Simulation summary

HISS predicts that the (11-20) surface of BaAgSi (barium silver silicide) [No. 194] (6.6 Å film) (remark: doubtful: it includes the strain energy of another functional's geometry) has a surface energy per unit area of 0.74 J m⁻². r2SCAN gives Ga2BAs2Sb(100) surface [No. 44] (5.8 Å film) a surface energy per unit area of 0.79 J m⁻². PBEsol gives the (10-10) surface of MgSc2N (magnesium scandium nitride) [No. 194] (13.9 Å film) a surface energy per unit area of 1.51 J m⁻². LDA gives the (001) surface of Sc2IrO6 (scandium iridium oxide) [No. 136] (18.7 Å film) (remark: doubtful: it includes the strain energy of another functional's geometry) a surface energy per unit area of 1.60 J m⁻². LDA predicts that the (110) surface of Mg2Hf2Ti intermetallic [No. 139] (8.5 Å film) (remark: doubtful: it includes the strain energy of another functional's geometry) has a surface energy per unit area of 1.76 J m⁻². HSE06 gives In5P2As2Sb(010) surface [No. 8] (8.6 Å film) a surface energy per unit area of 0.52 J m⁻². r2SCAN gives the (110) surface of TiV2Mo intermetallic [No. 225] (6.5 Å film) a surface energy per unit area of 2.45 J m⁻². r2SCAN+rVV10 gives the (110) surface of MnCoO4 (manganese cobalt oxide) [No. 74] (6.0 Å film) (remark: doubtful: it includes the strain energy of another functional's geometry) a surface energy per unit area of 1.37 J m⁻². HSE06 predicts that the (010) surface of Ga5P3As2 [Cm] (7.8 Å film) has a surface energy per unit area of 0.75 J m⁻². r2SCAN+D3(BJ)-ATM predicts that the (001) surface of V2Al3 intermetallic [No. 213] (8.3 Å film) has a surface energy per unit area of 2.04 J m⁻². SevenNet-0+D3(BJ) (machine-learned potential) predicts that the (110) surface of ZrSnO4 (zirconium tin oxide) [No. 15] (9.2 Å film) has a surface energy per unit area of 1.40 J m⁻². PBEsol gives the (100) surface of PdAl3 intermetallic [No. 62] (13.4 Å film) a surface energy per unit area of 1.62 J m⁻².